Computed values

According to WC, Sn3PtSe7S [No. 8] (remark: doubtful: it includes the strain energy of another functional's geometry) has a ΔE_f of -0.4 eV per atom.
At the PBEsol level, the neutral Ga vacancy (VGa) (next to 2 As and 2 Bi) in Ga3AsBi2 [No. 8] (30-atom supercell) (remark: doubtful) shows a mean density of states in a window of roughly ±0.4 eV centred on E_F of 0.297 states/eV per atom.
According to mBJ, In2PAs [No. 160] has a calculated maximum bandgap in the neighbourhood of the Fermi energy of 0.714 eV and a calculated gap between the highest occupied and lowest unoccupied levels of 0.714 eV.
According to PBEsol, Ta2Nb2CN3 [C2/m] has a mean density of states in a window of roughly ±0.2 eV centred on E_F of 0.307 states/eV per atom.